Simulation summary

[PBEsol+DMFT] Fe6GaTl [P4/mmm, #123], under biaxial strain of -0.75% in the (001) plane: calculated band gap = 0.00 eV
[r2SCAN] Pb7SnSe8 [Fm-3m], on the lattice of Pb7SnS8: longitudinal speed of sound in a polycrystal = 3.800 km/s, transverse speed of sound in a polycrystal = 2.013 km/s, elastic Debye temperature = 224.9 K
[LDA] Xe (xenon) [P6_3/mmc, #194], at a pressure of 8 GPa: calculated smallest direct gap = 6.286 eV [experimental value: Xe (solid, Fm-3m) at ambient pressure: band gap = 9.33 eV]
[GLLB-SC] Ga2SeTe2 [Imm2, #44], +2.25% strain along the [100] axis, no transverse cell relaxation: mean electron mass = 0.16 electron masses
[HSE06] AsF3 (arsenic trifluoride) [Fm-3m, #225]: calculated band gap = 3.88 eV
[PBEsol+D3(BJ)] NOF (nitrosyl fluoride) [P2_12_12_1, #19]: calculated smallest direct gap = 3.033 eV
[HSE03+SOC] SnSTe [P2/m]: calculated band gap = 0.00 eV
[LDA] Mn2V2Cr3Ru [Pmmm, #47] (remark: doubtful: it includes the strain energy of another functional's geometry): energy of formation = -0.02 eV per atom